rSCAN gives tetragonal TiFe2Cr in P4/mmm (remark: doubtful) a total magnetic moment per atom of 0.7 μB/atom.
PET-OMat-S (machine-learned potential) gives MoRu2RhAl2 in P4mm a formation enthalpy of -0.5 eV/atom.
HSE06 predicts that MoSi2-type Ti2Pd in I4/mmm (+0.75% biaxial strain in the (110) plane) (remark: without LO-TO splitting) has a maximum zone-center phonon frequency (no LO-TO splitting) of 323 1/cm.
PET-OMat-S (machine-learned potential) gives Sn2Ge5C in Cmm2 a mean atomic volume of 23 Å3/atom.
HSE06 predicts that tetragonal NbNi4 in I4/m has a bulk modulus B0 of 222 GPa.
SCAN+rVV10 predicts that Pb2Cd2S3Te in Pm has a calculated minimum direct band gap of 1.384 eV.
HSE06 predicts that Cs2LiAlH6 in P-3m1 has a calculated band gap of 3.8 eV.
rVV10 predicts that trigonal WTiSe3Te in P3m1 (-4.5% equibiaxial strain in (0001)) has a wavenumber of the lowest-lying optical phonon at the Brillouin zone centre (negative if imaginary) of 13.86 1/cm.
PET-OMat-S (machine-learned potential) predicts that β-zirconium monosilicide (uniaxially strained by -1.2% along [010]) has an elastic strain energy of 2.406 meV atom⁻¹ and an applied uniaxial stress (σ > 0 for tension) of -3.655 GPa.
r²SCAN predicts that tetragonal LaRuZnB2 in I-4m2 has a N(E) within ~0.2 eV of EF of 0.624 states/eV per atom, a Drude plasma energy ħω_p averaged over directions of 4.357 eV, a basal-plane Drude plasma energy ħω_p of 4.820 eV, a bare c-axis plasma frequency ωp,c of 3.238 eV, a direction-averaged ρλ of 11.28 10⁻¹⁶ Ω m² and a resistivity–mean free path product in the basal plane of 9.627 10⁻¹⁶ Ω m².
HSE06 predicts that tetragonal Sr2IrAuC in P4/mmm has a calculated band gap of 0.0 eV.
r2SCANh predicts that trigonal In5GaP6 in P31m has a calculated minimum direct band gap of 1.637 eV.
optB86b-vdW predicts that tetragonal PtSeO4 in I-4 has a conduction-band effective mass of 0.69 m_e.
GGA-PBEsol predicts that B20 cobalt monosilicide in P213 (uniaxially strained by +1.2% along [110]) has a mean atomic volume of 11 Å3/atom.
GGA-PBEsol predicts that Li2ScBO4 in I-4 has a mean atomic volume of 10 Å3/atom.
LDA predicts that orthorhombic Sc3AlN4 in Amm2 (remark: doubtful: the cell and its end members may not have kept one structure) has an alloy formation enthalpy from the P42/mnm parent compounds AlN and ScN of 67.17 meV atom⁻¹.